Calculated properties

formula  symmetry  system  functional  density of states within about 0.4 eV of the Fermi level [states/eV per atom]
hexagonal Rh5W  P-62m, #189  -  r2SCAN+rVV10+SOC  0.983
S2Se2TaW  -  2D sheet  rMS-RPBEl  0.443